Crystal  Symmetry  System  Functional  Remark  Result
FeSi-type RuSi  -  -1.5% [001] uniaxial strain  GGA-PBEsol  -  E_strained − E_unstrained 1.983 meV atom⁻¹; uniaxial normal stress (compression negative) -3.308 GPa
Ba₂ZnSeO₆  Fm3̄m, #225  under biaxial strain of +2.4% in the (001) plane  vdW-DF3-opt1  -  E_strained − E_unstrained 3.993 meV atom⁻¹; direction-averaged in-plane stress σip (positive for tension) 2.151 GPa
yttrium scandium indium nitride (YSc₂InN₄)  Pmm2, #25  +2% biaxial (010) strain at constant perpendicular cell length  r²SCAN  -  E_strained − E_unstrained 12.79 meV atom⁻¹; direction-averaged in-plane stress σip (positive for tension) 8.019 GPa
Ga₇N₂P₂As₃  R3m, #160  under biaxial strain of -0.75% in the (0001) plane  PET-OMat-S (machine-learned potential)  -  E_strained − E_unstrained 1.147 meV atom⁻¹; direction-averaged in-plane stress σip (positive for tension) -1.259 GPa
indium phosphide (InP)  -  under biaxial strain of -2% in the (110) plane  r²SCAN  -  E_strained − E_unstrained 8.750 meV atom⁻¹; direction-averaged in-plane stress σip (positive for tension) -2.748 GPa
ε-Ag₃Sn  -  -0.75% [010] uniaxial strain  r²SCAN+SOC  -  E_strained − E_unstrained 0.216 meV atom⁻¹; uniaxial normal stress (compression negative) -0.598 GPa
ordered Cd₀.₂Zn₀.₈Se₀.₈Te₀.₂  R3m, #160  +1.6% biaxial (112̄0) strain at constant perpendicular cell length  SOGGA  -  E_strained − E_unstrained 4.645 meV atom⁻¹; direction-averaged in-plane stress σip (positive for tension) 2.063 GPa
L12 Mn₃Ge  Pm3̄m, #221  +2% biaxial (001) strain at constant perpendicular cell length  HSE  doubtful  E_strained − E_unstrained 6.881 meV atom⁻¹; direction-averaged in-plane stress σip (positive for tension) 2.697 GPa
ordered CsLaS₀.₅Se₁.₅  P3m1, #156  +1.5% biaxial (0001) strain at constant perpendicular cell length  r²SCAN  -  E_strained − E_unstrained 4.145 meV atom⁻¹; direction-averaged in-plane stress σip (positive for tension) 1.213 GPa
RaAlInTe4  I222  +2.4% uniaxial strain along [100]  r²SCAN+rVV10  -  E_strained − E_unstrained 3.308 meV atom⁻¹; uniaxial normal stress (compression negative) 1.180 GPa
Cs₃Ag₂Cl₂Br₃  I4/mmm, #139  +2% [110] uniaxial strain  rev-vdW-DF2  -  E_strained − E_unstrained 1.538 meV atom⁻¹; uniaxial normal stress (compression negative) 0.639 GPa
KNa₂Au₃SbP  R3m, #160  under biaxial strain of +1.6% in the (0001) plane  GGA-PBEsol  -  E_strained − E_unstrained 2.098 meV atom⁻¹; direction-averaged in-plane stress σip (positive for tension) 0.841 GPa
AsTe₂  C2/m, #12  shear strain of +3% between the [001] and [010] directions  HSE  doubtful: this method may have relaxed the cell to another structure than the given one  E_strained − E_unstrained -0.636 meV atom⁻¹; stress in shear 0.078 GPa
ordered Cd₀.₅Zn₀.₅Se  P4̄m2, #115  under biaxial strain of -1% in the (001) plane  SevenNet-l3i5 (machine-learned potential)  -  E_strained − E_unstrained 0.818 meV atom⁻¹; direction-averaged in-plane stress σip (positive for tension) -0.493 GPa
ordered Ga₀.₅Al₀.₅N  P3m1, #156  under biaxial strain of -1.2% in the (101̄0) plane  SevenNet-l3i5+D3(BJ) (machine-learned potential)  -  E_strained − E_unstrained 3.682 meV atom⁻¹; direction-averaged in-plane stress σip (positive for tension) -4.552 GPa
BiSbSTeSe  Cm, #8  under biaxial strain of -1% in the (100) plane  vdW-DF  -  E_strained − E_unstrained 1.374 meV atom⁻¹; direction-averaged in-plane stress σip (positive for tension) -0.679 GPa